Relaxed structures from a DFT study of the etch step HCl(g) → Cl (on 1 Al) + H (on 1 OH) (HCl splitting its H-Cl bond, starting over Al and O) on hydroxylated α-Al2O3(1-102), with 4.1 terminal OH and 4.1 bridging OH per nm²

They can include metastable forms, forms that only their symmetry keeps from distorting, and reference structures, such as a clean host or a free molecule. Many lattices were held, and may come from another functional. Learned potentials proposed many of the starting structures, and made any amorphous part.

A slab (60 Al, 1 Cl, 21 H and 100 O atoms), relaxed in r2SCAN+rVV10 with the first 65 atoms held:
182
Lattice="10.7983 0 0 0.6738 11.2722 0 0 0 27.5" pbc="T T F"
H 9.309 0.597 6
H 5.128 2.852 6.002
H 0.938 5.106 6
H 7.551 7.364 6.001
H 3.372 9.616 6.002
O 9.184 0.006 6.743
O 5 2.26 6.744
O 0.815 4.515 6.743
O 7.428 6.771 6.744
O 3.245 9.024 6.744
H 6.199 1.309 7.363
H 2.016 3.564 7.362
H 8.631 5.818 7.363
H 4.444 8.073 7.362
H 11.059 10.328 7.363
O 6.59 0.655 8.027
O 2.406 2.909 8.026
O 9.019 5.164 8.027
O 4.834 7.418 8.027
O 0.65 9.673 8.026
O 1.939 0.255 8.116
O 8.552 2.51 8.116
O 4.368 4.764 8.116
O 10.981 7.018 8.116
O 6.796 9.273 8.116
Al 8.48 0.653 8.254
Al 4.296 2.907 8.255
Al 10.91 5.162 8.255
Al 6.725 7.416 8.255
Al 2.541 9.671 8.255
Al 1.013 1.689 8.575
Al 7.627 3.944 8.575
Al 3.443 6.198 8.575
Al 10.056 8.452 8.575
Al 5.872 10.707 8.576
O 10.252 0.896 9.113
O 4.387 1.123 9.067
O 6.068 3.15 9.114
O 0.202 3.378 9.067
O 1.883 5.405 9.114
O 6.816 5.633 9.067
O 8.497 7.659 9.114
O 2.631 7.887 9.067
O 4.312 9.914 9.114
O 9.245 10.141 9.067
Al 2.867 0.288 9.807
Al 9.481 2.543 9.807
Al 5.297 4.797 9.807
Al 1.112 7.052 9.807
Al 7.726 9.306 9.807
Al 6.195 1.466 9.877
Al 2.01 3.721 9.877
Al 8.624 5.976 9.878
Al 4.439 8.23 9.877
Al 11.053 10.484 9.877
O 7.992 1.322 10.22
O 1.82 1.793 10.235
O 3.807 3.576 10.22
O 8.433 4.047 10.235
O 10.421 5.831 10.22
O 4.249 6.301 10.235
O 6.236 8.085 10.22
O 10.862 8.556 10.235
O 2.051 10.34 10.22
O 6.678 10.811 10.236
O 10.094 2.153 11.535
O 5.913 4.41 11.535
O 1.724 6.665 11.534
O 8.335 8.915 11.543
O 4.159 11.172 11.536
O 5.495 1.72 11.558
O 1.307 3.977 11.554
O 7.92 6.232 11.562
O 3.737 8.486 11.556
O 10.345 10.736 11.557
Al 8.584 0.921 11.902
Al 1.105 2.057 11.928
Al 4.407 3.177 11.899
Al 7.722 4.312 11.928
Al 11.015 5.434 11.899
Al 3.534 6.572 11.926
Al 6.835 7.698 11.906
Al 10.141 8.826 11.931
Al 2.646 9.945 11.901
Al 5.971 11.075 11.933
O 7.097 0.089 12.635
O 1.23 0.346 12.604
O 2.915 2.348 12.624
O 7.843 2.601 12.606
O 9.523 4.605 12.632
O 3.663 4.857 12.603
O 5.342 6.86 12.626
O 10.271 7.111 12.609
O 1.151 9.114 12.626
O 6.094 9.365 12.623
Al 3.048 0.633 13.301
Al 6.353 1.765 13.341
Al 9.65 2.883 13.301
Al 2.172 4.023 13.324
Al 5.467 5.146 13.297
Al 8.777 6.284 13.334
Al 1.277 7.406 13.3
Al 4.598 8.536 13.335
Al 7.894 9.656 13.348
Al 11.209 10.787 13.337
O 4.856 0.534 13.706
O 9.445 0.971 13.677
O 0.663 2.799 13.69
O 5.267 3.231 13.674
O 7.276 5.055 13.707
O 1.083 5.484 13.667
O 3.087 7.303 13.692
O 7.696 7.737 13.702
O 9.703 9.558 13.713
O 3.505 9.992 13.672
O 2.322 0.909 14.983
O 6.954 1.379 15.017
O 8.934 3.16 14.985
O 2.764 3.639 15.01
O 4.756 5.413 14.99
O 9.387 5.887 15.024
O 0.556 7.667 14.995
O 5.189 8.137 15.015
O 1.001 10.399 15.016
O 7.216 9.905 15.063
Al 0.412 5.734 15.343
Al 2.793 10.265 15.346
Al 5.493 0.127 15.449
Al 8.741 1.21 15.364
Al 1.279 2.405 15.416
Al 4.56 3.48 15.351
Al 7.869 4.625 15.421
Al 3.705 6.908 15.411
Al 6.997 8.034 15.393
Al 10.297 9.185 15.455
O 10.558 1.579 16.135
O 4.686 1.809 16.112
O 0.508 4.055 16.109
O 2.924 8.564 16.092
O 6.363 3.83 16.163
O 2.188 6.081 16.155
O 7.129 6.315 16.168
O 8.798 8.298 16.232
O 4.602 10.592 16.151
O 9.55 10.815 16.157
Al 3.137 1.008 16.64
Al 9.75 3.243 16.635
Al 5.547 5.515 16.648
Al 1.374 7.777 16.641
Al 8.948 6.506 16.824
Al 4.64 8.817 16.93
Al 8.03 10.039 16.915
Al 6.459 2.042 16.979
Al 2.281 4.287 16.963
Al 11.325 11.079 16.984
O 6.347 0.217 17.117
O 2.204 2.439 17.105
O 8.826 4.681 17.108
O 4.617 6.948 17.11
O 11.262 9.209 17.121
O 8.36 2.039 17.193
O 4.166 4.297 17.201
O 10.798 6.539 17.196
O 6.509 8.802 17.186
O 2.415 11.064 17.184
H 8.815 1.401 17.86
H 4.57 3.64 17.865
H 0.403 5.87 17.851
H 6.682 8.219 17.938
H 2.797 10.412 17.861
O 10.031 0.563 18.478
O 5.77 2.733 18.484
O 1.561 4.938 18.475
O 3.964 9.442 18.466
O 8.386 6.891 18.61
H 8.612 7.803 18.986
Cl 8.571 9.708 19.143
H 10.355 11.225 19.135
H 5.638 2.138 19.225
H 1.424 4.324 19.2
H 3.818 8.848 19.203
H 8.546 6.189 19.251

A slab (60 Al, 1 Cl, 21 H and 100 O atoms), relaxed in r2SCAN+rVV10 with the first 65 atoms held:
182
Lattice="10.7983 0 0 0.6738 11.2722 0 0 0 27.5" pbc="T T F"
H 9.309 0.597 6
H 5.128 2.852 6.002
H 0.938 5.106 6
H 7.551 7.364 6.001
H 3.372 9.616 6.002
O 9.184 0.006 6.743
O 5 2.26 6.744
O 0.815 4.515 6.743
O 7.428 6.771 6.744
O 3.245 9.024 6.744
H 6.199 1.309 7.363
H 2.016 3.564 7.362
H 8.631 5.818 7.363
H 4.444 8.073 7.362
H 11.059 10.328 7.363
O 6.59 0.655 8.027
O 2.406 2.909 8.026
O 9.019 5.164 8.027
O 4.834 7.418 8.027
O 0.65 9.673 8.026
O 1.939 0.255 8.116
O 8.552 2.51 8.116
O 4.368 4.764 8.116
O 10.981 7.018 8.116
O 6.796 9.273 8.116
Al 8.48 0.653 8.254
Al 4.296 2.907 8.255
Al 10.91 5.162 8.255
Al 6.725 7.416 8.255
Al 2.541 9.671 8.255
Al 1.013 1.689 8.575
Al 7.627 3.944 8.575
Al 3.443 6.198 8.575
Al 10.056 8.452 8.575
Al 5.872 10.707 8.576
O 10.252 0.896 9.113
O 4.387 1.123 9.067
O 6.068 3.15 9.114
O 0.202 3.378 9.067
O 1.883 5.405 9.114
O 6.816 5.633 9.067
O 8.497 7.659 9.114
O 2.631 7.887 9.067
O 4.312 9.914 9.114
O 9.245 10.141 9.067
Al 2.867 0.288 9.807
Al 9.481 2.543 9.807
Al 5.297 4.797 9.807
Al 1.112 7.052 9.807
Al 7.726 9.306 9.807
Al 6.195 1.466 9.877
Al 2.01 3.721 9.877
Al 8.624 5.976 9.878
Al 4.439 8.23 9.877
Al 11.053 10.484 9.877
O 7.992 1.322 10.22
O 1.82 1.793 10.235
O 3.807 3.576 10.22
O 8.433 4.047 10.235
O 10.421 5.831 10.22
O 4.249 6.301 10.235
O 6.236 8.085 10.22
O 10.862 8.556 10.235
O 2.051 10.34 10.22
O 6.678 10.811 10.236
O 10.092 2.149 11.539
O 5.91 4.407 11.535
O 1.725 6.663 11.536
O 8.338 8.924 11.54
O 4.156 11.171 11.535
O 5.493 1.718 11.558
O 1.307 3.976 11.554
O 7.922 6.238 11.555
O 3.737 8.485 11.557
O 10.349 10.739 11.56
Al 8.585 0.923 11.906
Al 1.105 2.061 11.929
Al 4.406 3.178 11.899
Al 7.721 4.314 11.93
Al 11.014 5.432 11.9
Al 3.534 6.569 11.928
Al 6.837 7.699 11.905
Al 10.146 8.826 11.929
Al 2.645 9.941 11.9
Al 5.968 11.076 11.927
O 7.094 0.095 12.644
O 1.231 0.346 12.609
O 2.914 2.349 12.624
O 7.839 2.596 12.61
O 9.523 4.6 12.615
O 3.662 4.855 12.605
O 5.341 6.862 12.627
O 10.275 7.113 12.605
O 1.156 9.114 12.634
O 6.093 9.371 12.623
Al 3.036 0.637 13.296
Al 6.356 1.767 13.344
Al 9.652 2.884 13.305
Al 2.167 4.026 13.331
Al 5.467 5.148 13.301
Al 8.781 6.287 13.326
Al 1.278 7.395 13.306
Al 4.6 8.529 13.336
Al 7.899 9.658 13.342
Al 11.208 10.792 13.339
O 4.848 0.539 13.694
O 9.439 0.967 13.695
O 0.666 2.795 13.692
O 5.266 3.223 13.68
O 7.274 5.057 13.683
O 1.077 5.481 13.678
O 3.088 7.305 13.698
O 7.696 7.749 13.685
O 9.712 9.558 13.708
O 3.515 9.992 13.676
O 2.337 0.906 14.991
O 8.939 3.165 14.963
O 2.76 3.632 15.014
O 4.741 5.413 14.988
O 9.381 5.88 14.995
O 0.566 7.661 15.001
O 5.19 8.146 15.018
O 1.025 10.399 15.023
O 6.93 1.342 15.061
O 7.226 9.926 15.066
Al 5.464 0.121 15.392
Al 8.745 1.227 15.41
Al 1.275 2.417 15.425
Al 4.554 3.489 15.356
Al 7.909 4.676 15.4
Al 0.362 5.726 15.361
Al 3.694 6.906 15.424
Al 6.999 8.022 15.376
Al 10.303 9.143 15.43
Al 2.835 10.245 15.353
O 10.582 1.555 16.145
O 4.716 1.799 16.131
O 6.372 3.86 16.125
O 0.489 4.043 16.131
O 7.117 6.315 16.095
O 2.936 8.562 16.122
O 2.168 6.077 16.17
O 8.822 8.291 16.185
O 4.638 10.597 16.167
O 9.56 10.798 16.154
Al 3.142 1.025 16.642
Al 5.568 5.528 16.639
Al 9.696 3.234 16.651
Al 1.37 7.759 16.66
Al 6.564 2.159 16.91
Al 8.108 9.902 16.893
Al 11.376 11.042 16.851
Al 2.265 4.296 16.985
Al 8.856 6.52 17.004
Al 4.706 8.776 16.959
O 8.368 2.029 17.142
O 2.209 2.444 17.114
O 8.803 4.687 17.085
O 4.61 6.934 17.107
O 11.268 9.209 17.112
O 6.357 0.161 17.167
O 4.174 4.288 17.195
O 10.757 6.553 17.231
O 6.574 8.753 17.194
O 2.435 11.06 17.19
H 4.555 3.627 17.851
H 0.361 5.892 17.884
H 6.945 8.045 17.85
H 2.832 10.41 17.861
H 5.846 0.037 17.98
H 9.313 1.088 18.159
O 5.721 2.53 18.447
O 10.048 0.467 18.478
O 1.579 4.955 18.494
O 7.952 6.98 18.472
O 4.051 9.495 18.465
H 10.216 11.046 18.97
Cl 8.585 9.873 19.131
H 6.232 2.772 19.222
H 8.379 7.484 19.171
H 1.462 4.38 19.252
H 3.971 8.956 19.255

A slab (60 Al, 1 Cl, 21 H and 100 O atoms), relaxed in r2SCAN+rVV10 with the first 65 atoms held:
182
Lattice="10.7983 0 0 0.6738 11.2722 0 0 0 27.5" pbc="T T F"
H 9.309 0.597 6
H 5.128 2.852 6.002
H 0.938 5.106 6
H 7.551 7.364 6.001
H 3.372 9.616 6.002
O 9.184 0.006 6.743
O 5 2.26 6.744
O 0.815 4.515 6.743
O 7.428 6.771 6.744
O 3.245 9.024 6.744
H 6.199 1.309 7.363
H 2.016 3.564 7.362
H 8.631 5.818 7.363
H 4.444 8.073 7.362
H 11.059 10.328 7.363
O 6.59 0.655 8.027
O 2.406 2.909 8.026
O 9.019 5.164 8.027
O 4.834 7.418 8.027
O 0.65 9.673 8.026
O 1.939 0.255 8.116
O 8.552 2.51 8.116
O 4.368 4.764 8.116
O 10.981 7.018 8.116
O 6.796 9.273 8.116
Al 8.48 0.653 8.254
Al 4.296 2.907 8.255
Al 10.91 5.162 8.255
Al 6.725 7.416 8.255
Al 2.541 9.671 8.255
Al 1.013 1.689 8.575
Al 7.627 3.944 8.575
Al 3.443 6.198 8.575
Al 10.056 8.452 8.575
Al 5.872 10.707 8.576
O 10.252 0.896 9.113
O 4.387 1.123 9.067
O 6.068 3.15 9.114
O 0.202 3.378 9.067
O 1.883 5.405 9.114
O 6.816 5.633 9.067
O 8.497 7.659 9.114
O 2.631 7.887 9.067
O 4.312 9.914 9.114
O 9.245 10.141 9.067
Al 2.867 0.288 9.807
Al 9.481 2.543 9.807
Al 5.297 4.797 9.807
Al 1.112 7.052 9.807
Al 7.726 9.306 9.807
Al 6.195 1.466 9.877
Al 2.01 3.721 9.877
Al 8.624 5.976 9.878
Al 4.439 8.23 9.877
Al 11.053 10.484 9.877
O 7.992 1.322 10.22
O 1.82 1.793 10.235
O 3.807 3.576 10.22
O 8.433 4.047 10.235
O 10.421 5.831 10.22
O 4.249 6.301 10.235
O 6.236 8.085 10.22
O 10.862 8.556 10.235
O 2.051 10.34 10.22
O 6.678 10.811 10.236
O 10.092 2.151 11.536
O 5.91 4.406 11.536
O 1.726 6.663 11.535
O 8.336 8.924 11.54
O 4.157 11.17 11.537
O 5.494 1.717 11.559
O 1.307 3.977 11.555
O 7.921 6.237 11.556
O 3.738 8.486 11.558
O 10.348 10.738 11.556
Al 8.586 0.921 11.902
Al 1.104 2.06 11.927
Al 4.406 3.177 11.899
Al 7.721 4.315 11.93
Al 11.014 5.435 11.9
Al 3.535 6.571 11.928
Al 6.836 7.7 11.906
Al 10.144 8.825 11.929
Al 2.646 9.94 11.9
Al 5.969 11.075 11.927
O 7.095 0.097 12.65
O 1.231 0.346 12.605
O 2.914 2.348 12.624
O 7.84 2.596 12.614
O 9.523 4.6 12.619
O 3.664 4.855 12.605
O 5.341 6.862 12.627
O 10.274 7.113 12.605
O 1.156 9.112 12.627
O 6.092 9.372 12.624
Al 3.034 0.633 13.298
Al 6.356 1.767 13.348
Al 9.65 2.886 13.302
Al 2.167 4.029 13.326
Al 5.469 5.149 13.301
Al 8.781 6.288 13.33
Al 1.278 7.399 13.307
Al 4.598 8.532 13.341
Al 7.9 9.655 13.345
Al 11.213 10.784 13.335
O 4.85 0.54 13.698
O 9.443 0.966 13.675
O 0.662 2.797 13.69
O 5.268 3.223 13.683
O 7.275 5.053 13.686
O 1.078 5.485 13.675
O 3.089 7.305 13.699
O 7.695 7.747 13.687
O 9.711 9.56 13.706
O 3.51 9.994 13.682
O 2.332 0.907 14.989
O 8.925 3.144 14.981
O 2.761 3.633 15.006
O 4.745 5.41 14.991
O 9.383 5.871 14.996
O 0.567 7.666 15.003
O 5.191 8.144 15.019
O 1.009 10.399 15.016
O 6.938 1.347 15.08
O 7.224 9.924 15.065
Al 5.458 0.101 15.389
Al 8.767 1.205 15.366
Al 1.279 2.412 15.417
Al 4.547 3.495 15.35
Al 7.91 4.675 15.406
Al 0.369 5.743 15.358
Al 3.694 6.909 15.427
Al 7.004 8.024 15.383
Al 10.319 9.172 15.439
Al 2.801 10.25 15.361
O 10.561 1.575 16.127
O 4.711 1.801 16.127
O 6.378 3.849 16.136
O 0.504 4.055 16.114
O 7.121 6.307 16.099
O 2.934 8.564 16.125
O 2.171 6.081 16.17
O 8.827 8.294 16.185
O 4.635 10.6 16.169
O 9.546 10.812 16.154
Al 3.133 1.019 16.643
Al 9.744 3.248 16.635
Al 5.569 5.529 16.644
Al 1.367 7.77 16.667
Al 6.497 2.138 16.894
Al 8.119 9.897 16.919
Al 2.264 4.3 16.98
Al 8.862 6.52 17.011
Al 4.699 8.78 16.96
Al 11.331 11.076 16.983
O 2.206 2.447 17.102
O 8.814 4.67 17.086
O 4.61 6.934 17.108
O 11.264 9.218 17.118
O 6.352 0.164 17.17
O 8.358 2.021 17.194
O 4.172 4.288 17.192
O 10.76 6.552 17.23
O 6.57 8.749 17.188
O 2.428 11.063 17.188
H 6.932 8.047 17.849
H 8.869 1.379 17.863
H 4.545 3.628 17.853
H 0.37 5.891 17.884
H 2.824 10.421 17.866
H 5.85 0.023 17.988
O 5.706 2.521 18.449
O 10.021 0.602 18.453
O 1.57 4.95 18.488
O 7.96 6.969 18.477
O 4.053 9.501 18.466
H 9.624 0.002 19.097
Cl 8.556 9.87 19.13
H 6.218 2.759 19.224
H 1.44 4.372 19.242
H 8.376 7.506 19.158
H 3.986 8.976 19.266

A slab (60 Al, 1 Cl, 21 H and 100 O atoms), relaxed in r2SCAN+rVV10 with the first 65 atoms held:
182
Lattice="10.7983 0 0 0.6738 11.2722 0 0 0 27.5" pbc="T T F"
H 9.309 0.597 6
H 5.128 2.852 6.002
H 0.938 5.106 6
H 7.551 7.364 6.001
H 3.372 9.616 6.002
O 9.184 0.006 6.743
O 5 2.26 6.744
O 0.815 4.515 6.743
O 7.428 6.771 6.744
O 3.245 9.024 6.744
H 6.199 1.309 7.363
H 2.016 3.564 7.362
H 8.631 5.818 7.363
H 4.444 8.073 7.362
H 11.059 10.328 7.363
O 6.59 0.655 8.027
O 2.406 2.909 8.026
O 9.019 5.164 8.027
O 4.834 7.418 8.027
O 0.65 9.673 8.026
O 1.939 0.255 8.116
O 8.552 2.51 8.116
O 4.368 4.764 8.116
O 10.981 7.018 8.116
O 6.796 9.273 8.116
Al 8.48 0.653 8.254
Al 4.296 2.907 8.255
Al 10.91 5.162 8.255
Al 6.725 7.416 8.255
Al 2.541 9.671 8.255
Al 1.013 1.689 8.575
Al 7.627 3.944 8.575
Al 3.443 6.198 8.575
Al 10.056 8.452 8.575
Al 5.872 10.707 8.576
O 10.252 0.896 9.113
O 4.387 1.123 9.067
O 6.068 3.15 9.114
O 0.202 3.378 9.067
O 1.883 5.405 9.114
O 6.816 5.633 9.067
O 8.497 7.659 9.114
O 2.631 7.887 9.067
O 4.312 9.914 9.114
O 9.245 10.141 9.067
Al 2.867 0.288 9.807
Al 9.481 2.543 9.807
Al 5.297 4.797 9.807
Al 1.112 7.052 9.807
Al 7.726 9.306 9.807
Al 6.195 1.466 9.877
Al 2.01 3.721 9.877
Al 8.624 5.976 9.878
Al 4.439 8.23 9.877
Al 11.053 10.484 9.877
O 7.992 1.322 10.22
O 1.82 1.793 10.235
O 3.807 3.576 10.22
O 8.433 4.047 10.235
O 10.421 5.831 10.22
O 4.249 6.301 10.235
O 6.236 8.085 10.22
O 10.862 8.556 10.235
O 2.051 10.34 10.22
O 6.678 10.811 10.236
O 10.098 2.15 11.536
O 5.911 4.409 11.533
O 1.723 6.67 11.539
O 8.335 8.918 11.537
O 4.153 11.17 11.538
O 5.491 1.718 11.556
O 1.31 3.981 11.555
O 7.922 6.234 11.557
O 3.734 8.484 11.558
O 10.353 10.735 11.556
Al 8.586 0.918 11.901
Al 1.109 2.059 11.931
Al 4.407 3.179 11.9
Al 7.72 4.312 11.929
Al 11.014 5.437 11.899
Al 3.535 6.572 11.928
Al 6.834 7.693 11.905
Al 10.139 8.828 11.922
Al 2.648 9.943 11.903
Al 5.967 11.077 11.931
O 7.096 0.089 12.627
O 1.23 0.344 12.621
O 2.913 2.346 12.624
O 7.846 2.594 12.602
O 9.527 4.604 12.621
O 3.661 4.86 12.604
O 5.339 6.86 12.629
O 10.275 7.12 12.616
O 1.153 9.119 12.647
O 6.088 9.366 12.615
Al 3.05 0.632 13.307
Al 6.35 1.765 13.337
Al 9.652 2.887 13.298
Al 2.172 4.032 13.325
Al 5.469 5.145 13.304
Al 8.775 6.284 13.335
Al 1.277 7.403 13.313
Al 4.6 8.533 13.34
Al 7.878 9.656 13.332
Al 11.219 10.784 13.348
O 4.855 0.529 13.703
O 9.453 0.96 13.681
O 0.667 2.805 13.687
O 5.265 3.228 13.672
O 7.277 5.048 13.688
O 1.078 5.494 13.679
O 3.085 7.306 13.705
O 7.696 7.744 13.69
O 9.699 9.569 13.688
O 3.503 9.986 13.68
O 2.32 0.895 14.989
O 6.952 1.367 15.007
O 8.931 3.154 14.972
O 2.769 3.633 15.006
O 4.756 5.407 14.995
O 9.383 5.881 15.005
O 0.55 7.691 15.033
O 5.186 8.143 15.02
O 7.229 9.908 15.046
O 0.993 10.357 15.09
Al 0.358 5.719 15.346
Al 5.505 0.116 15.447
Al 8.725 1.216 15.354
Al 1.301 2.422 15.406
Al 4.571 3.486 15.359
Al 7.884 4.652 15.415
Al 3.725 6.907 15.422
Al 7.004 8.038 15.393
Al 10.239 9.173 15.382
Al 2.831 10.242 15.368
O 10.571 1.6 16.098
O 4.692 1.802 16.106
O 0.511 4.057 16.117
O 7.118 6.306 16.096
O 2.908 8.557 16.135
O 6.369 3.823 16.158
O 2.175 6.068 16.154
O 8.838 8.31 16.211
O 4.615 10.579 16.159
O 9.586 10.802 16.165
Al 3.151 1.006 16.641
Al 9.745 3.254 16.624
Al 1.406 7.691 16.646
Al 5.571 5.513 16.669
Al 8.027 10.015 16.943
Al 11.358 11.197 16.916
Al 6.456 2.041 16.983
Al 2.282 4.284 16.981
Al 8.845 6.511 16.995
Al 4.706 8.791 16.987
O 6.359 0.206 17.114
O 2.206 2.432 17.101
O 8.825 4.674 17.079
O 4.611 6.936 17.107
O 8.365 2.029 17.17
O 4.166 4.29 17.201
O 6.571 8.753 17.203
O 2.42 11.053 17.181
O 10.77 6.574 17.265
O 11.296 9.182 17.283
H 8.826 1.416 17.847
H 6.949 8.042 17.85
H 4.569 3.638 17.873
H 0.38 5.887 17.901
H 2.803 10.416 17.876
H 10.62 9.038 17.981
O 10.116 0.63 18.445
O 5.748 2.716 18.475
O 1.569 4.955 18.477
O 7.924 6.94 18.46
O 3.964 9.457 18.471
H 9.746 0.058 19.125
Cl 8.812 9.741 19.073
H 1.447 4.389 19.242
H 8.33 7.401 19.199
H 5.678 2.176 19.264
H 3.969 8.971 19.296
